| compound | symmetry | system | theory | remark | result |
|---|---|---|---|---|---|
| KSrIrH<sub>6</sub> | F-43m, no. 216 | - | SevenNet-l3i5 (machine-learned potential) | - | B<sub>0</sub> 43 GPa |
| tetragonal BeAg2SnTe4 | I-42m, #121 | sheared by +1.5% between the [100] and [001] axes | HSE06 | doubtful | calculated lowest direct band-gap energy E<sub>dir</sub> 0.363 eV |
| NiAs-type titanium monosulfide | - | uniaxially strained by -1.2% along [1-100] | PET-MAD-S 1.6 (machine-learned potential) | - | total energy per atom referenced to zero strain 1.093 meV per atom; longitudinal stress in uniaxial tension (+) or compression (−) -1.876 GPa |
| SrLaAg<sub>2</sub>Sn<sub>2</sub> | P-3m1, no. 164 | - | vdW-DF-cx | - | lowest Γ-point phonon frequency excluding acoustic modes (imaginary reported as negative) -34.36 cm^-1 |
| NiRhCu<sub>8</sub> | P2/m, no. 10 | - | LDA | - | electronic density of states near the Fermi level (within about 0.4 eV) 0.563 states/eV per atom |
| KTaN2 | I-42d | - | PBEsol | - | B<sub>0</sub> 57 GPa |
| CdHg<sub>2</sub>S<sub>2</sub>Se | C2, no. 5 | - | PBEsol | - | B<sub>0</sub> 30 GPa |
| perovskite LiNiH<sub>3</sub> | - | - | PET-OMat-S (machine-learned potential) | - | cell volume per atom 6.8 Å^3/atom |
| ordered Sn<sub>0.5</sub>Ge<sub>0.5</sub> | C2/m, no. 12 | - | PBEsol | - | average nearest-neighbor distance at the 7-coordinate Sn site 2.990 Å |
| SrAg<sub>2</sub>Ga | R-3m, no. 166 | - | PET-OMAD-S (machine-learned potential) | - | cell volume per atom 23.5 Å^3/atom |
| ordered W<sub>0.5</sub>Mo<sub>0.5</sub>Te<sub>1.25</sub>Se<sub>0.75</sub> | Pm, no. 6 | - | SOGGA | doubtful: it includes the strain energy of another functional's geometry | formation energy per atom -0.34 eV per atom |
| CsLi2As | R-3m | - | PBEsol | - | average electron effective mass 0.20 m_e |